crystal; symmetry; functional; remark; top optical phonon [cm⁻¹]
Ba3SeTe2; No. 164; PBEsol; without LO-TO splitting; 137
Mg2In2Se5; No. 164; r2SCAN+D3(BJ); without LO-TO splitting; 305